compound & case & theory & remark & estimated outward kinetic energy of the ejected HfFO(OH) after a recoil of 24.01 eV [eV] & estimated outward kinetic energy of the ejected HfFO(OH) after a recoil of 26.12 eV [eV] & estimated outward kinetic energy of the ejected HfFO(OH) after a recoil of 36 eV [eV] \\
\hline
hydroxylated monoclinic HfO2(-111) surface (terminal OH 2.3 nm⁻², bridging OH 2.3 nm⁻²) after OH-to-F substitution of 3.1 nm⁻² & recoil ejection of Hf from the surface, outward normal recoil of Hf (6 Hf-O, 1 Hf-F surface bonds, depth 2.01 Å below the top atom), cell area 1.31 nm², 0 K & r2SCAN molecular dynamics & not checked against measurements & 1.16 & 3.71 & 10.64 \\